{"compound": "clean (110) face of GeO2 in the tetragonal rutile structure", "system": "etch step *GeCl2 + HCl(g) → *GeCl2-Cl + H (on 1 O) (HCl splitting its H-Cl bond; once the site has reacted with 2 HCl), lateral cell size: 1.07 nm²", "method": "r2SCAN+rVV10", "remark": "sensitive to the slab's thickness; charges from the smooth valence density", "transition-state Bader charge q of the reacting germanium atom [e]": 2.13, "transition-state Bader charge q of the reacting oxygen atom [e]": -1.25, "transition-state Bader charge q of the reacting chlorine atom [e]": -0.51, "transition-state Bader charge q of the reacting hydrogen atom [e]": 0.56}
{"compound": "α-cristobalite SiO2(101) at a hydroxyl coverage of 4.9 nm⁻² (one OH per silanol Si)", "system": "reaction O-Ge(OEt)3* + Te(SiMe3)2 → O-Ge(OEt)2(Te(SiMe3))* + SiMe3(OEt) (ligand swap with a co-reactant; following O-H* + Ge(OEt)4 → O-Ge(OEt)3* + EtOH; the grafted Ge is bonded to one O of the surface), computational cell spanning 1.63 nm^2", "method": "r2SCAN+rVV10", "remark": "charges from the smooth valence density", "transition-state Bader charge of the reacting germanium atom [e]": 2.18, "transition-state Bader charge of the reacting oxygen atom [e]": -1.25, "transition-state Bader charge of the reacting tellurium atom [e]": -0.61, "transition-state Bader charge of the reacting silicon atom [e]": 2.57}